crystal & symmetry & system & method & remark & formation energy [eV/atom] \\
\hline
rhombohedral SrCaSSe & R3m & - & PBEsol & - & -2.13 \\
rhombohedral MgCd$_{2}$Hg$_{2}$Se$_{5}$ & R3m & - & BEEF-vdW & - & -0.53 \\
rhombohedral Na$_{3}$LuBr$_{6}$ & R3 & - & rSCAN & doubtful: it includes the strain energy of another functional's geometry & -2.02 \\
monoclinic Ba$_{2}$Y$_{2}$O$_{5}$ & C2/m & - & optB86b-vdW & doubtful: it includes the strain energy of another functional's geometry & -3.35 \\
orthorhombic Pt$_{2}$SO & Fmmm & - & PBEsol & - & -0.33 \\
monoclinic ordered BaSe$_{0.5}$S$_{2.5}$ & C2 & - & PBEsol & - & -1.11 \\
rhombohedral ScZn$_{3}$GaO$_{6}$ & R3m & - & PBEsol & - & -2.06 \\
tetragonal WRu$_{5}$Si$_{4}$ & P4/mmm & - & AM05 & - & -0.64 \\
orthorhombic TiMoPtAl$_{5}$ & Pmm2 & - & mBEEF & doubtful: it includes the strain energy of another functional's geometry & -0.56 \\
tetragonal In$_{2}$Ga$_{2}$BAs$_{5}$ & I$\bar{4}$m2 & - & MACE-MPA-0 (machine-learned potential) & - & -0.09 \\
rhombohedral Ca$_{2}$CuO$_{2}$I & R$\bar{3}$m & - & r2SCAN & - & -2.21 \\
monoclinic Ba$_{4}$O$_{3}$F$_{2}$ & C2/m & - & PBEsol & - & -2.99 \\
tetragonal RhNiSb & P4/nmm & - & HSE06 & - & -0.48 \\
hexagonal WCuSe$_{2}$ & P6$_{3}$mc & - & r2SCAN & - & -0.02 \\
cubic Hf$_{2}$RuPd & Fm$\bar{3}$m & - & TM & - & -0.65 \\
Sn₂Pb₂In₄K₃Rb & I4mm & - & r2SCAN+rVV10 & - & -0.31 \\
orthorhombic W$_{3}$Ta & Pmm2 & - & GAM & - & 0.12 \\
orthorhombic YRhIn$_{2}$ & Cmcm & - & PBEsol & - & -0.65 \\
tetragonal LaYH$_{4}$ & P4/mmm & 1 + 1 superlattice & SevenNet-l3i5 (machine-learned potential) & - & -0.65 \\
sulvanite-type copper vanadium telluride & P$\bar{4}$3m & - & PBEsol & - & -0.20 \\
trigonal Sn$_{2}$Sc$_{2}$Se$_{5}$ & P$\bar{3}$m1 & - & rVV10 & - & -1.07 \\
monoclinic SbNTe & P2$_{1}$/c & - & optB88-vdW & doubtful: the cell isn't fully relaxed & 0.02 \\
cubic Ta$_{3}$As & Pm$\bar{3}$n & - & revTPSS & - & -0.23 \\
AgSr₆N & C2/m & - & PBEsol & - & -0.24 \\
cubic Li$_{9}$NTe$_{3}$ & Pm$\bar{3}$m & - & LDA & doubtful: it includes the strain energy of another functional's geometry & -0.94 \\
Ta2WMo & Fm-3m & - & PBEsol & - & -0.14 \\
orthorhombic RbCa$_{2}$TaO$_{5}$ & Immm & - & optB88-vdW & - & -3.28 \\
MgV2S6 & C2/m & - & MACE-MPA-0 (machine-learned potential) & doubtful: it relaxed to a cell whose proportions differ from the given one's by over 8% & -0.67 \\
orthorhombic InGa$_{3}$PSb$_{3}$ & Pmm2 & - & SCAN & doubtful: it includes the strain energy of another functional's geometry & -0.16 \\
triclinic CsSiS$_{3}$ & P$\bar{1}$ & - & BLYP & doubtful: it includes the strain energy of another functional's geometry & -0.82 \\
Ni2Al & Fd-3m & - & r2SCAN & - & -0.26 \\
hexagonal NbPdGe & P6$_{3}$/mmc & - & r2SCAN & - & -0.38 \\